Ru/o-Hf0.5Zr0.5O2/Ru stack in short circuit ((111)-oriented Pca2_1 film, (0001)-oriented metal), 6 cation planes thick, ordered alloy, hcp Ru strained to fit the film, abrupt single-domain model, polarization counted from cubic fluorite, with Ge in place of all the outermost cations at its top interface | LDA on r²SCAN+rVV10 geometries (remark: not checked against measurements; such voltages were far off in lab checks, mostly with the wrong sign) | built-in voltage (top electron barrier minus bottom, at zero displacement field): 0.42 V
cubic gold in Fm-3m, cubic, freestanding 0.71 nm (111) film, 3 atomic layers, with 6.8 Cl atoms/nm² adsorbed in an ordered layer on the top face, 300 K, current along [1-21] | PBEsol + non-self-consistent spin-orbit coupling on rescaled r²SCAN geometries (remark: not checked against measurements; the adsorbed atoms are so close that they probably repel and overlap) | ballistic conductance per width (Fermi level shifted by -0.2 eV): 7.20 G₀/nm | ballistic conductance per width (Fermi level shifted by -0.1 eV): 7.69 G₀/nm | ballistic conductance per width (Fermi level shifted by +0.1 eV): 6.76 G₀/nm | ballistic conductance per width (Fermi level shifted by +0.2 eV): 6.85 G₀/nm
bare Co(0001), surface Co atom (bonded to 9 Co, and to C and N of the adsorbate; 0.1 Å below the adsorbate-free surface's top heavy atom) beside intact adsorbed benzotriazole, coverage 1.19 per nm² | r²SCAN on r²SCAN+rVV10 geometries | Bader charge of Co (ground state): 0.13 e | Bader charge of Co (with the core hole, counting its charge): 0.00 e | local spin moment of Co (ground state): 1.77 μB | local spin moment of Co (with the core hole): 0.43 μB
beta-Si3N4 in P63/m, O on N's site next to a vacancy of N, on the N site with 3 Si neighbours at a mean 1.73 Å and the N site with 3 Si neighbours at a mean 1.74 Å, net spin 0 μB at charge +2 and 1 μB at charge +1, in a metastable form at charge +1 | r²SCAN + one-dimensional multiphonon theory with HSE06 coupling (remark: one charge is never the lowest (negative U); the pair isn't bound at some charges; other routes probably dominate; such values missed their lab check badly, and real capture can be far faster) | direct multiphonon capture cross-section at 300 K (hole capture at charge +1): 1.2e-24 cm²
tetragonal iridium(IV) oxide in P42/mnm, tetragonal, titanium diffusion by exchange with a vacancy, on Ir's site, paired with a vacancy of Ir, rich limits set by the pure elements or spontaneous vacancies, ignoring other compounds | RPBE on r²SCAN geometries (remark: the same calculation in r2SCAN missed its lab check; a lower path may be missing; diffusion in real samples may be far faster) | activation energy of diffusion with equilibrium vacancies (Ir-rich): 6.24 eV | activation energy of diffusion with equilibrium vacancies (O-rich): 4.42 eV
reaction Si2H6* → 2 SiH3* on Co/Si-terminated CoSi(100) precovered with 0.6 iPr-dad per nm², 1.56 nm² cell, iPr-dad: 1,4-diisopropyl-1,4-diazabutadiene | rev-vdW-DF2 (remark: not checked against measurements; it may split as it lands) | reaction energy (each species adsorbed separately): -0.44 eV
Ti on Si's site near the interface of pseudomorphic Si0.75Ge0.25 on Si(001), 2.1 Å into the Si0.75Ge0.25 from interface 1, at a site bonded to 4 Si | HSE06 hybrid DFT (remark: one site in one model) | net spin moment (charge state 0): 0.00 μB | length of the Ti atom's shortest bond, to Si (charge state 0): 2.497 Å | intrinsic atomic orbital (IAO) charge of the Ti atom (charge state 0): 0.95 e
amorphous In-Ga-Zn oxide (In:Ga:Zn = 2:1:2), Zn atom (bonded to 4 O; 3.51 Å from the defect) at interstitial H (charge -1; as H on metal; nearest metals Zn at 1.7 Å, Zn at 1.8 Å, In at 3.0 Å, Ga at 3.0 Å and In at 3.2 Å) | HSE06 on r²SCAN geometries (remark: such values missed their lab check; a learned potential made the glass; usually not the lowest form at this charge; the sign means little, as η is near 1) | quadrupole coupling C_Q of ⁶⁷Zn: -20.9 MHz
bixbyite diindium trioxide in Ia-3, cubic, complex formed by a titanium-for-indium substitution and an oxygen interstitial, charge +2, spin 1/2, on the In site with 6 O at a mean 2.19 Å, about C1 symmetry | HSE06 hybrid DFT | net spin on all the In atoms: 0.00 electrons | net spin on all the O atoms: 1.02 electrons | net spin on all the Ti atoms: -0.02 electrons
hcp Ru (21-31) twin boundary, S segregant, one solute atom per 0.93 nm² | DFT (PBEsol) (remark: only its sign in r2SCAN was checked against measurements) | Rice-Wang change in the work of separation per solute atom (negative if embrittling) (solute at its most stable site on either fracture surface): -2.36 eV
wurtzite zinc monoxide in P63mc, hexagonal, complex formed by a nitrogen-for-oxygen substitution and a sodium-for-zinc substitution, in its lowest form at each charge | HSE06 hybrid DFT (remark: not checked against measurements) | change in formation energy at a hydrostatic volume change of -1.5% (charge -1, Fermi level at the valence band top): 89 meV | change in formation energy at a hydrostatic volume change of +1.5% (charge -1, Fermi level at the valence band top): -93 meV | change in formation energy at -2% biaxial strain in the (001) plane (charge -1, Fermi level at the valence band top): 168 meV | change in formation energy at +2% biaxial strain in the (001) plane (charge -1, Fermi level at the valence band top): -189 meV | change in formation energy at -1% strain under uniaxial stress along [100] in the most favourable orientation (charge -1, Fermi level at the valence band top): 7 meV | change in formation energy at +1% strain under uniaxial stress along [100] in the most favourable orientation (charge -1, Fermi level at the valence band top): -43 meV
BAs (space group F-43m) doped with Mg to 1.1×10²¹ cm⁻³ (3.12% substitution of B), periodic array of neutral dopants, at the undoped r2SCAN lattice, no spin-orbit coupling | TASK on r²SCAN geometries (remark: not checked against measurements) | Fermi level below the valence band edge: 0.358 eV | Fermi level below the conduction band edge: 1.768 eV